{"compound": "As2 Ga1 In3 Sb2", "space_group": "Pmm2", "method": "DFT-HSE06", "theoretical direct gap Eg,dir [eV]": 0.176}